Computed values

Compound & System & Functional & Result \\
\hline
an isolated pair of neutral Ca and Y atoms & lowest electronic state found, spin-unrestricted & scalar-relativistic r2SCAN & expectation value of the S² operator with the atoms 0.6 Å apart 3.75; expectation value of the S² operator with the atoms 0.7 Å apart 3.76; expectation value of the S² operator with the atoms 0.8 Å apart 3.76; expectation value of the S² operator with the atoms 0.9 Å apart 3.76; expectation value of the S² operator with the atoms 1 Å apart 3.76; expectation value of the S² operator with the atoms 1.1 Å apart 8.76 \\
an isolated pair of neutral Fe and Ge atoms & lowest electronic state found, spin-unrestricted & scalar-relativistic r2SCAN & expectation value of the S² operator with the atoms 0.6 Å apart 0.00; expectation value of the S² operator with the atoms 0.7 Å apart 0.00; expectation value of the S² operator with the atoms 0.8 Å apart 2.01; expectation value of the S² operator with the atoms 0.9 Å apart 2.00; expectation value of the S² operator with the atoms 1 Å apart 2.01; expectation value of the S² operator with the atoms 1.1 Å apart 0.57 \\
an isolated pair of neutral Si and In atoms & lowest electronic state found, spin-unrestricted & scalar-relativistic r2SCAN & expectation value of the S² operator with the atoms 1.2 Å apart 0.76; expectation value of the S² operator with the atoms 1.3 Å apart 0.76; expectation value of the S² operator with the atoms 1.4 Å apart 0.76; expectation value of the S² operator with the atoms 1.5 Å apart 0.76; expectation value of the S² operator with the atoms 1.6 Å apart 0.76; expectation value of the S² operator with the atoms 1.8 Å apart 0.76 \\
neutral O atom interacting with a neutral Zr atom in vacuum & spin-polarized (unrestricted), lowest state found & scalar-relativistic r2SCAN & expectation value of the S² operator with the atoms 0.45 Å apart 2.00; expectation value of the S² operator with the atoms 0.5 Å apart 2.00; expectation value of the S² operator with the atoms 0.6 Å apart 2.06; expectation value of the S² operator with the atoms 0.7 Å apart 1.01; expectation value of the S² operator with the atoms 0.8 Å apart 1.01; expectation value of the S² operator with the atoms 0.9 Å apart 2.00 \\
an isolated pair of neutral Ru and Xe atoms & lowest electronic state found, spin-unrestricted & scalar-relativistic r2SCAN & expectation value of the S² operator with the atoms 0.35 Å apart 2.01; expectation value of the S² operator with the atoms 0.4 Å apart 2.01; expectation value of the S² operator with the atoms 0.45 Å apart 2.01; expectation value of the S² operator with the atoms 0.5 Å apart 1.00; expectation value of the S² operator with the atoms 0.6 Å apart 0.00; expectation value of the S² operator with the atoms 0.7 Å apart 0.71 \\
neutral Ag atom interacting with a neutral Re atom in vacuum & spin-polarized (unrestricted), lowest state found & scalar-relativistic r2SCAN & expectation value of the S² operator with the atoms 0.9 Å apart 2.02; expectation value of the S² operator with the atoms 1 Å apart 2.02; expectation value of the S² operator with the atoms 1.1 Å apart 2.04; expectation value of the S² operator with the atoms 1.2 Å apart 2.01; expectation value of the S² operator with the atoms 1.3 Å apart 2.01; expectation value of the S² operator with the atoms 1.4 Å apart 6.01 \\
neutral Zn atom interacting with a neutral Zr atom in vacuum & spin-polarized (unrestricted), lowest state found & scalar-relativistic r2SCAN & expectation value of the S² operator with the atoms 2.2 Å apart 6.01; expectation value of the S² operator with the atoms 2.4 Å apart 6.01; expectation value of the S² operator with the atoms 2.6 Å apart 6.01 \\
neutral Mg atom interacting with a neutral Hg atom in vacuum & spin-polarized (unrestricted), lowest state found & scalar-relativistic r2SCAN & expectation value of the S² operator with the atoms 0.25 Å apart 2.03; expectation value of the S² operator with the atoms 0.3 Å apart 0.00; expectation value of the S² operator with the atoms 0.35 Å apart 2.01; expectation value of the S² operator with the atoms 0.4 Å apart 2.01; expectation value of the S² operator with the atoms 0.45 Å apart 2.01; expectation value of the S² operator with the atoms 0.5 Å apart 2.01 \\
neutral He atom interacting with a neutral Rh atom in vacuum & spin-polarized (unrestricted), lowest state found & scalar-relativistic r2SCAN & expectation value of the S² operator with the atoms 0.3 Å apart 0.75; expectation value of the S² operator with the atoms 0.35 Å apart 0.75; expectation value of the S² operator with the atoms 0.4 Å apart 0.75; expectation value of the S² operator with the atoms 0.45 Å apart 0.75; expectation value of the S² operator with the atoms 0.5 Å apart 0.75; expectation value of the S² operator with the atoms 0.6 Å apart 0.75 \\
neutral Br atom interacting with a neutral Ba atom in vacuum & spin-polarized (unrestricted), lowest state found & scalar-relativistic r2SCAN & expectation value of the S² operator with the atoms 2.2 Å apart 0.75; expectation value of the S² operator with the atoms 2.4 Å apart 0.75 \\
neutral Rb atom interacting with a neutral Xe atom in vacuum & spin-polarized (unrestricted), lowest state found & scalar-relativistic r2SCAN & expectation value of the S² operator with the atoms 1.3 Å apart 3.76; expectation value of the S² operator with the atoms 1.4 Å apart 0.83; expectation value of the S² operator with the atoms 1.5 Å apart 1.08; expectation value of the S² operator with the atoms 1.6 Å apart 0.75; expectation value of the S² operator with the atoms 1.8 Å apart 0.75; expectation value of the S² operator with the atoms 2 Å apart 0.75 \\
neutral Mg atom interacting with a neutral W atom in vacuum & spin-polarized (unrestricted), lowest state found & scalar-relativistic r2SCAN & expectation value of the S² operator with the atoms 0.6 Å apart 2.28; expectation value of the S² operator with the atoms 0.7 Å apart 2.17; expectation value of the S² operator with the atoms 0.8 Å apart 2.10; expectation value of the S² operator with the atoms 0.9 Å apart 2.01; expectation value of the S² operator with the atoms 1 Å apart 2.02; expectation value of the S² operator with the atoms 1.1 Å apart 2.11 \\
neutral Zn atom interacting with a neutral I atom in vacuum & spin-polarized (unrestricted), lowest state found & scalar-relativistic r2SCAN & expectation value of the S² operator with the atoms 2.2 Å apart 0.75; expectation value of the S² operator with the atoms 2.4 Å apart 0.76 \\
neutral Si atom interacting with a neutral Pt atom in vacuum & spin-polarized (unrestricted), lowest state found & scalar-relativistic r2SCAN & expectation value of the S² operator with the atoms 0.25 Å apart 2.01; expectation value of the S² operator with the atoms 0.3 Å apart 2.01; expectation value of the S² operator with the atoms 0.35 Å apart 2.01; expectation value of the S² operator with the atoms 0.4 Å apart 2.01; expectation value of the S² operator with the atoms 0.45 Å apart 2.01; expectation value of the S² operator with the atoms 0.5 Å apart 2.01 \\
neutral Al atom interacting with a neutral Hf atom in vacuum & spin-polarized (unrestricted), lowest state found & scalar-relativistic r2SCAN & expectation value of the S² operator with the atoms 0.25 Å apart 3.78; expectation value of the S² operator with the atoms 0.3 Å apart 0.77; expectation value of the S² operator with the atoms 0.35 Å apart 3.75; expectation value of the S² operator with the atoms 0.4 Å apart 3.76; expectation value of the S² operator with the atoms 0.45 Å apart 3.76; expectation value of the S² operator with the atoms 0.5 Å apart 3.76 \\
neutral Ag atom interacting with a neutral Os atom in vacuum & spin-polarized (unrestricted), lowest state found & scalar-relativistic r2SCAN & expectation value of the S² operator with the atoms 1.5 Å apart 3.76; expectation value of the S² operator with the atoms 1.6 Å apart 3.76; expectation value of the S² operator with the atoms 1.8 Å apart 3.80; expectation value of the S² operator with the atoms 2 Å apart 3.79; expectation value of the S² operator with the atoms 2.2 Å apart 3.80; expectation value of the S² operator with the atoms 2.4 Å apart 3.81 \\